Simulation summary

At the r2SCAN+U level, Li16Cu8V7O32P [P1] shows a K_0 of 83 GPa.